Calculated properties

crystal, space group, system, functional, remark, ionization potential [eV]
LiGaO2 (lithium gallate), P4_12_12, "(001) surface plane, 4.8-Å-thick slab", PBEsol, -, 6.13
Al5Ga3Te4Se4, -, sheet, PBEsol, doubtful, 5.15